DFT results

* tetragonal AgCuMgAlSe4 (space group I-4, #82), wavelength: 1064, thickness: 10: r2SCAN+rVV10 smallest principal value of ħω_p 1.32 eV, ω_p,mid/ω_p,max (principal values) 1, photon-energy span of the optically clear window above the lowest-lying plasmon mode 0.00 eV, 1064 nm reflectivity 38 %, plasmonic FOM (−Re ε/Im ε) at 1064 nm 0.42, color coordinate L* 43
* YFe4P12 (space group Im-3): r2SCAN ΔE_f -0.54 eV atom⁻¹
* trigonal calcium metatantalate (CaTa2O6) (space group P-3, #147), (10-11) surface plane: r2SCAN E_surf 0.80 J/m2
* tetragonal divanadium pentoxide (V2O5) (space group P4/n, #85), temperature: 900, carriers: electrons, doping: 19: r2SCAN AMSET electron mobility along the second-best axis at 900 K 4 cm²/(V s), polar optical phonon (POP) fraction of intrinsic electron scattering at 900 K 98 %, polar optical phonon scattering rate of electrons in the pure crystal at 900 K 364.5 per ps, AMSET carrier mobility at an n-type doping level of 10¹⁹ cm⁻³ and T = 900 K 3 cm²/(V s), n-type electrical conductivity from AMSET at a carrier density of 10¹⁹ cm⁻³ and T = 900 K 4 S/cm, n-type PF_max at 900 K (AMSET, best axis) 7.8 μW/(cm K²)
* ScTiCuAl4Si (space group Pmm2): PBEsol crystal density 4.02 g/cm^3, ΔE vs. competing phases 67 meV/atom, density of states at the Fermi level 0.29 per eV per atom
* orthorhombic Sn5TeS4 (100) surface (space group Pnma, #62): r2SCAN E_surf 0.11 J/m2
* tetragonal Rh2B (space group P42/mnm, #136): HSE06 theoretical band gap 0.00 eV
* orthorhombic BaOsIrB2 (space group Cccm, #66): r2SCAN, with independent particles optical constant k of the film at 248 nm 1.53, Re(ñ) of the film at 248 nm 2.58
* tetragonal Cs8O (space group I4/m, #87): r2SCAN 555 nm reflectivity contrast between light polarizations 16 points
* W2Si3P6Se (space group P3m1), temperature: 300: r2SCAN+rVV10 Tr(κ_L)/3 of the isotopically pure material at 300 K (BTE, r2SCAN functional) 55.81 W/m·K, r2SCAN BTE 4ph share of heat-carrying phonon scattering at T = 300 K 4.0 %, phonon MFP at 50% of cumulative κ_L at 300 K from the Boltzmann transport equation with r2SCAN 174.3 nm
* tetragonal NiPd4O5 (space group P42/m, #84), temperature: 300: r2SCAN+U r2SCAN+U BTE 4ph share of heat-carrying phonon scattering at T = 300 K 10.0 %, Λ_50 (r2SCAN+U phonon BTE, 300 K) 185.1 nm, Δκ_lat/κ_lat on full isotopic enrichment of every element (r2SCAN+U, 300 K) 9.0 %
* tetragonal Ti2Ru4BeSi (110) surface (space group I41/amd, #141): r2SCAN E_surf 2.41 J/m2
* cubic NiCuAl2 (space group Fm-3m, #225): r2SCAN+rVV10 crystal density 6.01 g/cm^3, ΔE vs. competing phases 19 meV/atom, cohesive energy 4.59 eV atom⁻¹, density of states at the Fermi level 0.22 per eV per atom
* orthorhombic RaAu (space group Pnma, #62): isotropic Eliashberg theory in r2SCAN T_c obtained from the isotropic Eliashberg equations with the r²SCAN functional 0.0 K
* ZnAlGeN3 (space group C2221), temperature: 300: HSE06 largest principal value of the lattice thermal conductivity tensor at 300 K (HSE06, phonon BTE) 66.62 W/m·K, mean phonon thermal conductivity κ_ph at 300 K for isotopically pure material (Boltzmann transport, HSE06) 67.75 W/m·K, proportion of heat-carrying phonon scattering due to 4-phonon interactions at 300 K (Peierls-Boltzmann equation, HSE06 hybrid functional) 2.3 %, phonon mean-free-path at a normalised accumulated thermal conductivity of 0.5 at 300 K (Peierls–Boltzmann equation, HSE06) 450.8 nm, a-axis lattice thermal conductivity at 300 K (BTE, HSE06) 56.84 W/m·K, lattice contribution to the thermal conductivity along b at 300 K (Boltzmann transport, HSE06 hybrid functional) 63.01 W/m·K
* orthorhombic RbTiF5 (space group Imma, #74): HSE06 theoretical smallest direct gap 6.25 eV